DFT results

Crystal, Space group, Case, Method, Result
YAP (YAlO3), -, "Se_Al, substitution level 1/8", DFT-HSE06, substitutional energy 11.0 eV
tetragonal Ti5Co3Al2, P4/mmm, "(110) surface, 8.1 Å thick film", DFT-PBEsol, mean nearest-neighbor separation 2.520 angstrom; film thickness measured between the outermost atomic centers 6.446 angstrom; min. internuclear distance 2.315 angstrom